Simulation summary

Task: estimate the r2SCAN+rVV10 result for a surface C atom (bonded to 3 H, and to C of the adsorbate; 1.6 Å above the adsorbate-free surface's top heavy atom) beside reacted CO2 (turned into C2H3O2 (with CH3 from the slab, on Si)) on α-cristobalite SiO2(101) with 4.9 Si-CH3 per nm² (coverage 0.61 per nm²) (remark: other products may be lower).
Answer: bond length C-H 1.09 Å and bond length C-C (to the adsorbate) 1.50 Å

Q: What does rev-vdW-DF2 give for *W(CH₃) → *W(CH₂) + *H on t-WSi₂(112) (tetragonal phase, Si-terminated) (remark: this method missed its lab check; the barrier may be too low, as DFT didn't follow the whole path)?
A: The activation barrier from the adsorbed reactant is 0.74 eV.

Task: estimate the HSE06 on r2SCAN geometries result for an O atom (bonded to 2 In and 2 Ga; 3.72 Å from the defect) at interstitial H (charge -1; as a hydroxyl; nearest metals Ga at 2.3 Å, Ga at 2.4 Å, In at 2.6 Å, Ga at 2.8 Å and Ga at 3.0 Å) in amorphous In-Ga oxide (In:Ga = 1:5) (remark: such values missed their lab check; a learned potential made the glass; metals trap two of the electrons, and in HSE06 such forms are almost never as stable as charge +1).
Answer: quadrupole coupling C_Q of ¹⁷O 1.31 MHz

Q: What does LAK on r2SCAN geometries give for an O atom (bonded to 1 In and 2 Ga; 3.73 Å from the defect) at interstitial H (charge +1; as a hydroxyl; nearest metals Ga at 2.4 Å, Zn at 2.4 Å, In at 3.1 Å, Ga at 3.3 Å and Ga at 3.3 Å) in amorphous InGaZnO4 of low density (5.24 g/cm³) (remark: such values missed their lab check; a learned potential made the glass)?
A: The quadrupole coupling C_Q of ¹⁷O is 5.21 MHz.

Task: estimate the r2SCAN-D4//ωB97X-D3(BJ) result for the gas-phase dissociative ionization e⁻ + GaMe(iBu) → Ga(iBu)⁺ + CH3 + 2 e⁻ (remark: not checked against measurements).
Answer: thermochemical threshold energy at 0 K 8.54 eV

Q: What does r2SCAN+rVV10 give for AlN(101̄0), starting from the clean surface, with 4.3 N per nm² each exchanged for 3 F (in-plane supercell area: 0.93 nm2) (remark: a rebuilt layer, which a real surface needn't reach)?
A: The highest occupied level of the slab's upper half (relative to vacuum) is -7.46 eV and the lowest unoccupied level of the slab's upper half (relative to vacuum) is -3.19 eV.

Task: estimate the ωB97X-D3(BJ) result for gaseous WO(SiH2Cl)Cl3.
Answer: dipole moment 0.82 D

Task: estimate the ωB97X-D3(BJ) result for gaseous CoOCl2⁻ (quintet, anion of: dichlorooxocobalt).
Answer: harmonic wavenumber (mode 1 of 6 in ascending order) 99 cm-1, harmonic wavenumber (mode 2 of 6 in ascending order) 140 cm-1, harmonic wavenumber (mode 3 of 6 in ascending order) 162 cm-1, harmonic wavenumber (mode 4 of 6 in ascending order) 312 cm-1, harmonic wavenumber (mode 5 of 6 in ascending order) 348 cm-1 and harmonic wavenumber (mode 6 of 6 in ascending order) 891 cm-1

Q: What does r2SCAN+rVV10 give for Mo(NtBu)2(NMe2)2 adsorbed on bare Co(0001) (undissociated, 0.68 molecules/nm²) (remark: partly dissociated, with a bond stretched by over 18%)?
A: The shortest bond from adsorbate Mo to surface Co is 2.32 Å, the shortest bond from adsorbate N to surface Co is 1.95 Å, the largest change in Mo-N bond length on adsorption is 0.365 Å, the largest change in C-N bond length on adsorption is 0.067 Å and the largest change in C-H bond length on adsorption is 0.018 Å.

Q: What does transition-state theory on optB88-vdW//r2SCAN+rVV10 give for the reaction [C2H3O2]* + Ta(NMe2)5 → NMe2* + [C2H3O2]Ta(NMe2)4* (Ta(NMe2)5 = pentakis(dimethylamido)tantalum) at a full inhibitor layer of acetic acid (bound by AcOH → C2H3O2* + ½ H2; 7.6 per nm²), less one molecule per cell, on pristine Ru(0001) (surface cell area 1.57 nm², p = 10 Pa) (remark: not checked against measurements; from a constrained structure, not a true saddle; with estimated vibrations)?
A: The log10 of the rate constant of the reaction from the adsorbed state in s⁻¹ (250 °C) is -25.2.

Q: What does r2SCAN+rVV10 give for a free-standing (111) film of 5 cation layers cut from polar orthorhombic (Pca21) ZrO2 (polar axis c, with 4 H2O taken up on each face and 1 × (H⁺ taken off on the positive face and H⁺ added on the negative face) per 46 Å² cell) (remark: the same calculation in HSE06 missed its lab check; some molecules are loosely bound and turn easily; sensitive to the arrangement of H; the k-mesh can miss a band edge)?
A: The ionisation energy (from the bulk band edge, polarization's positive face) is 6.25 eV and the ionisation energy (from the bulk band edge, polarization's negative face) is 5.42 eV.

Task: estimate the LDA result for wurtzite-type AlN containing Zr at 6.25% of cation sites and charge-balancing cation vacancies at 2.08% of cation sites ((0001) film, in-plane biaxial strain +2%, a single quasi-random Al₄₄Zr₃N₄₈ configuration) (remark: the same calculation in r2SCAN+rVV10 missed its lab check).
Answer: optical permittivity perpendicular to c 4.80 and optical permittivity along c 5.04

Task: estimate the HSE06 result for Hᵢ diffusion in θ-Al₂O₃ in C2/m (path: the lowest for long-range travel along one line, charge +1) (remark: not checked against measurements).
Answer: migration barrier 0.34 eV, migration volume (positive if pressure raises the barrier) -1.8 Å³, slope of the migration barrier with tensile biaxial strain in the (001) plane 41 meV/% and slope of the migration barrier with tensile strain under uniaxial stress along [100] 21 meV/%

Task: estimate the one-shot HSE06 on r2SCAN+rVV10 orbitals and geometries result for a free-standing (100) film of 6 cation layers cut from polar orthorhombic (Pca21) HfO2 (polar axis c, bare) (remark: not checked against measurements).
Answer: surface energy (mean of both faces) 1.5 J/m², energy relative to the bulk monoclinic (P21/c) phase 474.3 meV per cation and energy of the crystal that it was cut from relative to the bulk monoclinic (P21/c) phase 71.9 meV per cation

Task: estimate the r2SCAN-D4//ωB97X-D3(BJ) result for the gas-phase dissociative electron attachment e⁻ + SnH2Et → SnH2⁻ + C2H5 (remark: not checked against measurements).
Answer: thermochemical threshold energy at 0 K 0.16 eV

Task: estimate the r2SCAN + Boltzmann transport with a constant mean free path result for Zr3O in P6322 (r2SCAN structure) (remark: not checked against measurements).
Answer: transverse orbital magnetoresistance Δρ/ρ (averaged over three axes, with field times mean free path at 100 T nm) 1.1 %, transverse orbital magnetoresistance Δρ/ρ (averaged over three axes, with field times mean free path at 1000 T nm) 24 %, longitudinal orbital magnetoresistance Δρ/ρ (averaged over three axes, with field times mean free path at 100 T nm) 0.56 % and longitudinal orbital magnetoresistance Δρ/ρ (averaged over three axes, with field times mean free path at 1000 T nm) 10 %